Computed values

bare bixbyite Y2O3(111), ligand transfer O* + SO2Cl2 → O-SO2Cl* + Cl*, which hands Cl to a top Y atom (originally bonded to 5 O), 1.94 nm² cell
functional: r2SCAN+rVV10
remark: the saddle covers only a later part of the step
r(Cl-Y) at the TS, bond formed: 3.67 Å
r(S-O) at the TS, bond formed: 1.61 Å
interatomic S-Cl distance in the activated complex (bond cleaved by the reaction): 2.63 Å
lower bound on the magnitude of the transition-state imaginary frequency: 127 cm⁻¹

4H-SiC (P63mc), Mg on Si's site next to interstitial O, 4H polytype, charge -2, on the Si site with 4 C at 1.88 to 1.89 Å and the C site with 4 Si at 1.88 to 1.90 Å, atom: C with 1 O at 1.42 Å, 2 Si at 1.76 Å and 1 Mg at 2.18 Å, 1.4 Å from the defect
functional: r2SCAN ΔSCF
remark: such values missed their lab check
C 1s BE shift referenced to the same crystallographic site in the pristine host: -1.12 eV
C 1s core-level binding energy shift relative to the average over C sites in the perfect crystal: -1.15 eV
initial-state component of the carbon 1s XPS chemical shift, referenced to the same crystallographic site in the defect-free host: -1.20 eV
core-hole screening component of the carbon 1s XPS chemical shift vs. the same crystallographic site in the defect-free crystal: 0.08 eV

alpha-quartz SiO2 (P3221), S on O's site next to a vacancy of Si, in its lowest form at each charge
functional: DFT-HSE06
remark: depends on the cell's size; not checked against measurements
ΔE^f (q = -2, EF = Ev, hydrostatic, ΔV/V0 = -1.5%): -10 meV
ΔE^f (q = -2, EF = Ev, hydrostatic, ΔV/V0 = +1.5%): 16 meV
change in defect formation energy at -2% biaxial strain in the (001) plane for charge state -2, with the Fermi level at the VBM: 62 meV
change in defect formation energy at +2% biaxial strain in the (001) plane for charge state -2, with the Fermi level at the VBM: -6 meV
change in defect formation energy at -1% strain under uniaxial stress along [100] for charge state -2, most favorable orientation, Fermi level at the VBM: -8 meV
change in defect formation energy at +1% strain under uniaxial stress along [100] for charge state -2, most favorable orientation, Fermi level at the VBM: -81 meV

ordered Hf0.5Zr0.5O2 (Pc), oxygen monovacancy adjacent to magnesium substituting for hafnium, on the O site with 2 Hf + 1 Zr neighbours at a mean 2.11 Å, net spin 1 μB at charge -1 and 0 μB at charge -2, in a metastable form at charge -2
functional: DFT-r2SCAN
remark: such energies were too low in their lab check
vertical defect-to-conduction-band transition energy, initial charge -2: 1.31 eV

monoclinic HfO2, sulfur substituting for oxygen adjacent to sulfur substituting for oxygen, charge -1, spin 1/2, on the O site with 3 Hf at a mean 2.08 Å and the O site with 3 Hf at a mean 2.08 Å, about C1 symmetry, nucleus: O with 3 Hf at 2.00 to 2.13 Å, 3.28 Å from the atom with the most spin
functional: DFT-HSE06
isotropic ¹⁷O hyperfine constant A_iso: -11.9 MHz
axial component of the ¹⁷O hyperfine tensor, (A∥ − A_iso)/2: -4.79 MHz
e²qQ/h for ¹⁷O: 1.14 MHz
η: 0.71
spin density integrated over the atom's Voronoi cell: 0.071 electrons
local s-channel spin population (PAW-sphere projection): 0.001 electrons

amorphous indium zinc oxide with an atomic In:Zn ratio of 5:1, O atom (bonded to 4 In; 3.67 Å from the defect) at interstitial H (charge -1; as H on metal; nearest metals In at 1.7 Å, In at 1.8 Å, In at 2.7 Å, Zn at 3.4 Å and Zn at 3.6 Å)
functional: HSE06 on r2SCAN geometries
remark: such values missed their lab check; a learned potential made the glass; usually not the lowest form at this charge
nuclear quadrupole coupling constant C_Q of ¹⁷O: -2.24 MHz

amorphous Na2Si2O5, one triplet O2 molecule, at one cell's lowest site, centred 2.87 Å from the nearest atom of the undisturbed glass, closest contact O to Na 2.55 Å
functional: rev-vdW-DF2 on r2SCAN+rVV10 geometries
remark: not checked against measurements; a learned potential made the glass; bonds of the glass change; the search can miss sites where the gas takes an electron or reacts
ΔE_sol (free gas → dissolved state, negative if exothermic): -0.27 eV

the reaction Cu(dmap)2* → Cu(CH3N(CH3)CH2CH(CH2)O)(dmap)* + H* on Al-terminated θ-CuAl2(001) precovered with 15.9 Al per nm², 1.83 nm² cell, dmap: 1-dimethylamino-2-propoxide
functional: optB88-vdW//rev-vdW-DF2
remark: the same calculation in rev-vdW-DF2 missed its lab check on clean surfaces' barriers; the surface itself rearranges; the clean surface was searched harder than the layer; only an estimate, as no saddle converged; it binds differently on the clean surface
ΔETS relative to the clean surface (gas-phase reference for both): 0.81 eV